interstitial O in amorphous In-Ga-Zn oxide (In:Ga:Zn = 2:1:2), at a site where it rests at charge 0 as a peroxide ion, with O bonded to Zn at 1.99 Å, Zn at 2.05 Å, and O bonded to Ga at 2.10 Å, In at 2.24 Å, Zn at 2.25 Å, Fermi level at the conduction band minimum, against ½O2 / HISS (remark: a learned potential made the glass; not checked against measurements, and a related check on crystals missed; one site in one model) / formation energy at charge -2: -1.76 eV
baddeleyite-type hafnium dioxide, Ta_Hf–N_O, on the O site with 4 Hf neighbours at a mean 2.20 Å, net spin 1 μB at charge +1 and 0 μB at charge 0, in a metastable form at charge +1 / HSE06 (remark: one charge is never the lowest (negative U); such values missed their lab check) / reorganisation energy λ for q = +1, starting at the q = 0 equilibrium geometry: 1.14 eV / dimensionless Huang–Rhys coupling constant S for the defect relaxing in charge state +1 from its charge 0 geometry: 36 / effective mode energy in charge state +1, one-dimensional +1/0 configuration coordinate: 27 meV / reorganisation energy λ for q = 0, starting at the q = +1 equilibrium geometry: 1.30 eV / dimensionless Huang–Rhys coupling constant S for the defect relaxing in charge state 0 from its charge +1 geometry: 37 / effective mode energy in charge state 0, one-dimensional +1/0 configuration coordinate: 31 meV
scandium and molybdenum co-doped tetragonal-phase Hf₀.₅Zr₀.₅O₂ (P42/nmc), at 12.5% and 6.25% of cation sites, respectively, stress-free, one quasi-random Hf13Zr13Sc4Mo2O64 cell / PBEsol (remark: not checked against measurements; the tetragonal cell is distorted, and is tetragonal only on average) / ⟨ε_∞⟩: 5.51
the reaction AlI3* → AlI2* + I* on Al-terminated γ-TiAl(110) precovered with 17.5 F per nm², 1.37 nm² cell / harmonic transition-state theory on rev-vdW-DF2 (remark: this method missed its lab check on clean surfaces' barriers; the layer has a lower arrangement that the search missed; the surface itself rearranges; the layer rearranges into a lower form than its reference; the search may have missed a lower arrangement of the layer; may include a further rebuilding of the surface; the path may rise further; any barrier to entering the layer is left out; only an estimate, as no saddle converged; may be too fast, as any rise to the separated fragments isn't counted) / log10(s_r) at 300 °C, with s_r the reactive sticking coefficient without blocking by the layer: -0.2
IGZO (InGaZnO₄), O primary knock-on atom (PKA), layered, Ga/Zn-ordered structure, axes b < a < c, bonded to 1 Ga and 3 In, 182-atom cell at 0 K, kicked about 3° off [100], 62° from pointing at a bonded neighbour, on a line that passes 0.9 Å from the In atom 3.9 Å ahead, one trajectory after a recoil of 14.3 eV / r²SCAN molecular dynamics (remark: may be off, as a trajectory didn't conserve energy well) / minimum In–In distance reached in the cell: 3.09 angstrom / shortest In-O interatomic distance in the supercell during the trajectory: 1.84 angstrom / shortest In-Zn interatomic distance in the supercell during the trajectory: 3.23 angstrom / minimum O–O distance reached in the cell: 1.32 angstrom / shortest O-Zn interatomic distance in the supercell during the trajectory: 1.82 angstrom / minimum Zn–Zn distance reached in the cell: 2.98 angstrom
wurtzite gallium(III) nitride, V_N–Mn_Ga, charge -1, spin 2, about C1 symmetry, nucleus: N with 4 Ga at 1.94 to 1.95 Å, 4.31 Å from the atom with the most spin / r²SCAN on HSE06 geometries (remark: may be spin-contaminated; in a test radical the isotropic part was over 25% off the all-electron value) / isotropic part of the nitrogen-14 hyperfine tensor: -3.22 MHz / ¹⁴N anisotropic hyperfine constant b (A∥ = a + 2b): -0.24 MHz
gaseous SiMe3(acac), name: (acetylacetonato)trimethylsilane / binary-encounter-Bethe (BEB) theory on G0W0 levels//ωB97X-D3(BJ) (remark: this method missed its lab check) / peak electron-impact TICS: 28.2 Å²
reaction in which the OH⁻ anion, accompanied by the N(CH₃)₄⁺ cation, splits the Si–C bond of Si(OH)₂F–CH₃ (a cluster model of a low-permittivity organosilicate) in water, 3 further explicit waters, etchant at 1 mol/L, its parts already together, associative path / ωB97M-V/SMD//B3LYP-D4 (remark: this method missed its lab check; B3LYP-D4 and ωB97M-V disagree, so the saddle may be misplaced) / ΔG‡ at 25 °C (maximum rise in G from the reactants or any prior minimum): 130.0 kJ mol⁻¹ / per-bond log10 TST rate (rate in s⁻¹) for 1 M preassociated etchant at T = 25 °C: -10.0
a-GaZnO (Ga:Zn = 1:5), O atom (bonded to 1 Ga and 3 Zn; to 1 Ga and 2 Zn without the defect; 3.13 Å from the defect) at an O vacancy with one H 2.3 Å away (charge -1; as H on metal; the missing O was bonded to 2 Ga and 1 Zn; the metals nearest to the vacant site are Ga at 1.6 Å, Ga at 1.8 Å, Zn at 2.5 Å, Zn at 2.9 Å and Zn at 3.3 Å) / r2SCAN (remark: such values missed their lab check; a learned potential made the glass; metals trap two of the electrons, and in HSE06 such forms are almost never as stable as charge +1) / ¹⁷O QCC (C_Q): 3.92 MHz / electric field gradient asymmetry parameter: 0.03
vanadium disilicide (VSi₂) (P6₂22), P interstitial migration, on the way P takes a site of Si and pushes that atom out, in the fastest direction, along [001], under 1 bar each of PH3 and H2, as if the solution stayed dilute and no compound formed / RPBE + harmonic transition-state theory on rescaled r²SCAN geometries and vibrations (remark: not checked against measurements; one saddle of the network is mostly a move of host atoms, with an assumed prefactor; a lower path may have been missed) / log10 P (permeability in atoms/m/s, T = 100 °C): -47.4 / log10 P (permeability in atoms/m/s, T = 400 °C): -16.0 / log10 P (permeability in atoms/m/s, T = 800 °C): -1.4
step H₂O* + F* → HF* + OH* on Ru(0001) with a preadsorbed F coverage of 11.8 nm⁻², 1.02 nm² cell / rev-vdW-DF2 (remark: this method missed its lab check on clean surfaces' barriers; an adsorbed state may be short-lived) / reverse activation energy relative to the separately adsorbed products: 0.58 eV
non-defective Al-O bond near the Al₂O₃-on-InAs(001) interface (In-terminated), 2.4 Å into the amorphous Al2O3 from interface 1, the upper cation-terminated (001) face of InAs against Al2O3, total charge 0, reaction: among the atoms of Al-O + H2, a step that breaks O-Al, O-Al, Al-O, Al-O, Al-O, Al-O and H-H and forms In-H, Al-O, Al-O, O-Al and O-H / r²SCAN + transition-state theory with a kT/h prefactor (remark: one path at one site in one model; a more direct path may be much lower; HSE06 and r2SCAN have different tops; not checked against measurements) / lg(k_f/s⁻¹), ZPE-corrected, at 125 °C: -0.2 / lg(k_f/s⁻¹), ZPE-corrected, at 400 °C: 5.4 / log10(k_rev/s⁻¹) with zero-point energy correction at 125 °C: 3.0 / log10(k_rev/s⁻¹) with zero-point energy correction at 400 °C: 7.3
Ta₂AlC (P6₃/mmc), vacancy-assisted Ca migration, starting from Ca on Al's site and a vacancy of Al, whose lowest pair has Ca moved to Ta's site / PBEsol on r²SCAN geometries (remark: the same calculation in r2SCAN missed its lab check; an upper bound) / diffusion activation energy at constant vacancy concentration: 0.81 eV
amorphous multicomponent oxide with In, Ga and Zn cations in a mole ratio of 2:1:1, O atom (bonded to 2 In and 2 Zn; 3.29 Å from the defect) at an O vacancy with one H 2.6 Å away (charge -1; as H on metal; the missing O was bonded to 2 In and 2 Zn; the metals nearest to the vacant site are Zn at 1.6 Å, In at 1.9 Å, In at 2.1 Å, Zn at 2.5 Å and Zn at 3.5 Å) / r2SCAN (remark: not checked against measurements; a learned potential made the glass; metals trap two of the electrons, and in HSE06 such forms are almost never as stable as charge +1; without the cell's charged background, about 0.2 eV higher per unit of positive charge; with the core hole its sign may differ) / initial-state oxygen 1s core-electron binding energy minus its mean value in the film without defects: 0.15 eV / O 1s binding energy shift in the initial-state approximation, relative to the same atom without the defect: 0.06 eV
bare (10-10) β-Si₃N₄, O atom (bonded to 2 H, and to Si of the surface) of intact adsorbed H2O, coverage 0.76 per nm² / r²SCAN+rVV10 / interatomic distance between bonded O and H atoms: 0.97 angstrom / interatomic distance of the O-Si bond (adsorbate to substrate): 1.87 angstrom / vertical distance above the highest heavy atom of the adsorbate-free surface: 2.0 angstrom
molybdenum phosphide (MoP) (P-6m2), Au interstitial migration / r2SCAN (remark: not checked against measurements) / migration barrier within the (001) plane: 1.18 eV / activation energy for migration in three dimensions: 1.99 eV / solution energy at the highest saddle point, relative to bulk Au: 8.53 eV / energy of the true interstitial relative to the lowest-energy configuration, in which it occupies a host site: 0.30 eV / migration barrier for purely interstitial diffusion, without occupying a host lattice site: 1.69 eV
Hf₀.₅Zr₀.₅O₂ with the monoclinic P21/c structure and dual cation substitution by Ge (6.25%) and Ce (6.25%), stress-free, one quasi-random Hf14Zr14Ge2Ce2O64 cell / r²SCAN+rVV10 (remark: not checked against measurements) / ΔE vs. Pca2_1: -21.2 meV per formula unit
Mo substituting for Ti in amorphous Ti₃₅Al₁₅N₅₀, mean over sites / PBEsol on r²SCAN geometries (remark: not checked against measurements; a learned potential made the glass; some hops differ from the host atom's; sites were chosen for an easy hop of the host's atom) / energy gained on bringing a Ti vacancy from far away to a neighbouring site: -0.04 eV
alpha-aluminium oxide (R-3c), Y_Al–N_O, charge +1 / r2SCAN (remark: such values missed their lab check) / O 1s initial-state CLS (binding-energy scale, perfect-crystal reference) of one atom at a distance of 3.9 Å from the defect centre: 0.59 eV / initial-state O 1s ΔBE referenced to the defect-free host (1 atom, distance to defect center 4.1 Å, algebraic minimum over 2 nonequivalent sites at that distance): 0.52 eV / initial-state O 1s core-level binding energy shift relative to the pristine crystal for an atom 4.1 Å from the defect center (higher value of 2 inequivalent site types at that distance): 0.84 eV / O 1s initial-state CLS (binding-energy scale, perfect-crystal reference) of one atom at a distance of 5.0 Å from the defect centre: 0.57 eV
densified amorphous SiO2, reaction Si-O + HCl → Si-Cl + H-O of one molecule with one Si-O bond, at one 1.63 Å bond picked as typical, with the attacked Si bonded to 4 O, and the leaving O to 2 Si at an angle of 124° to the bond / r²SCAN+rVV10 (remark: not checked against measurements; the glass is a bond-switching model) / initial-state energy (molecule next to the bond) referenced to the free gas and the bare glass: 1.32 eV
insertion reaction Nb(CH₃)₃Cl₂ + SiCl₂ → Nb(SiCl₃)(CH₃)₃Cl in the gas phase / PBE0-D3(BJ)//ωB97X-D3(BJ) (remark: the same calculation in ωB97M-V missed its lab check on transition metals' reaction enthalpies) / ΔH_rxn at 298 K: -112.1 kJ mol⁻¹
polar orthorhombic (Pca21) ZrO₂ with Y on 12.5% of the cation sites and W on 6.25% of the cation sites, stress-free, one quasi-random Zr26Y4W2O64 cell, uniform polarization reversal with oxygen crossing the cation planes, through Pbcm / r²SCAN+rVV10 / mean anion travel with respect to the cation sublattice: 0.739 angstrom / Z* of an anion averaged over its travel: -2.03 e
bare Al(111), band of the Mo-F stretch of F bonded to Al and Mo (the 3rd highest in wavenumber of 3 such; one mode per cell) at the reacting site after the step MoF6 → MoF5* + F*, 1.1 nm² cell / PBEsol (remark: such values missed their lab check in r2SCAN+rVV10; the product may have lower forms) / ν̃_harm: 305 1/cm
product complex of the gas-phase protolysis Mo(CH2CHCH2)Cp(CO)2 + H2O2 → Mo(OOH)Cp(CO)2 + CH3CHCH2, singlet / ωB97M-V//ωB97X-D3(BJ) (remark: not checked against measurements) / relative enthalpy ΔH at 298 K (isolated reactants taken as zero): -23.0 kJ mol⁻¹